First-principles data

* hydroxylated wurtzite ZnO(0001) with a bridging OH density of 5.6 × 10¹⁴ cm⁻², surface Zn atom (bonded to 3 O, and to O of the adsorbate; 1.2 Å below the adsorbate-free surface's top heavy atom) beside reacted iPrOH (split into C3H7O (on Zn) and H (on O)), coverage = 0.92/nm2: r2SCAN ΔSCF on r2SCAN+rVV10 geometries (remark: the slab has an unscreened polarization field; the slab's own field lowers the top's lines by roughly 0.2 eV against the substrate's; its calibration, in a metal, may not carry over; other products may be lower) EB(Zn 2p3/2) (adsorbate-free surface E_vac = 0, calibrated to one experimental line) 1024.21 eV
* a-InGaZnO₄ with OH coverage of 6.9 nm⁻², surface Zn atom (bonded to 4 O; 2.6 Å below the adsorbate-free surface's top heavy atom) beside reacted Zr(NEtMe)4 (turned into C12H33N4Zr (with H from the slab, on Ga and O)), coverage = 0.43/nm2: r2SCAN ΔSCF on r2SCAN+rVV10 geometries (remark: its lab check passed, but had no case like this; one small patch, and a learned potential made the glass; the surface is metastable, as it has a lower form; its calibration, in a metal, may not carry over; other products may be lower) EB(Zn 2p3/2) (adsorbate-free surface E_vac = 0, calibrated to one experimental line) 1026.10 eV